First-principles data

At the ωB97X-D3(BJ) level, gaseous TeS2⁻ (doublet, anion of: tellurium disulfide) shows a central atom–ligand distance d(Te–S) of 2.269 angstrom and a bond angle ∠(S–Te–S) of 111 °.

According to PBE0-D3(BJ), gaseous Te(SH)2 has a R(Te-S), central atom-ligand of 2.376 angstrom, an IAO partial charge of the central Te atom of 0.30 e and a Bader partial charge on the Te centre of 0.56 e.